| Formula | Space group | Case | lab value | Theory | Remark | Result |
|---|---|---|---|---|---|---|
| Sb2Se2Te | R3m | atomically thin sheet, 1-layer | - | PBE+D3 | doubtful | ionization potential (IP) 4.9 eV |
| NaCoCl3 | Cmcm | Pb_Na center, 1 of 6 replaced | - | PBEsol | - | cell spin magnetic moment 17 μB; maximum atom-resolved spin moment 2.394 μB |
| Bi13O20 | I23 | neutral Bi vacancy (4-fold site), 33-atom cell, Bi-rich | - | MS2 | doubtful: it includes the strain energy of another functional's geometry | E_form 5.2 eV |
| ordered Mg0.5Zn0.5O | P4/mmm | (110) face, 10.6 Å slab | Mg0.5Zn0.5O (alloy): band gap = 4.5 eV (film, metastable solid solution) | HSE06@PBE | - | calculated energy gap 3.0 eV |